Formula  Space group  Functional  Result
Nb$_6$Sn$_6$Zr  P6/mmm  r2SCAN  shear modulus of elasticity 80.9 GPa; Young's modulus of elasticity 198 GPa; Poisson's ratio ν 0.22; theoretical density 8.27 g/cc; inverse volume compressibility 118 GPa; universal anisotropy index (5G_V/G$_R$ + K$_V$/K$_R$ − 6) 0.06
Co$_5$NdP$_3$  Pnma  r2SCAN  average Bader volume per Nd atom 16.2 Å3; average Bader volume per Co atom 10.6 Å3; average Bader volume per P atom 14.3 Å3
Ag$_2$AlF$_6$Li  Fm$\bar{3}$m  r2SCAN  volume per atom 11.1 A^3/atom
F$_6$InTl$_2$V  P$\bar{1}$  r²SCAN+U  net magnetization 0.20 μ_B/atom
Au$_2$Ba$_5$N$_2$  C2/m  r²SCAN+rVV10  computed electronic band gap 0.00 eV
CrMoO$_6$V$_2$  R3  r²SCAN+U shifted to the HSE06 gap  computed absorption onset relative to the band gap 0.16 eV; absorption threshold for vertical transitions at α = 10 μm⁻¹ 2.44 eV; optical absorption coefficient for vertical transitions at a wavelength of 589 nm 0.00 per μm; maximum theoretical PV efficiency for a 0.5-micrometer-thick absorber (direct absorption only) 13.6 %
AgBaLuSSe$_2$  Cmcm  r²SCAN+rVV10  minimum silver–sulfur bond distance d$_{min}$ 2.52 Å; minimum silver–selenium bond distance d$_{min}$ 2.59 Å; minimum lutetium–sulfur bond distance d$_{min}$ 2.77 Å; minimum barium–sulfur bond distance d$_{min}$ 3.15 Å
(O2)ZrF5  Cmmm  r²SCAN+rVV10  in-plane conduction-band effective mass 2.5 m0; electron DOS effective mass 3.1 m0; N$_C$ (300 K) 1.4e+20 per cm³; gap to the next-higher conduction band in the same spin channel 0.50 eV; energy separation to the opposite-spin conduction band minimum 1.13 eV; hole effective mass m$_h$* 2.3 m0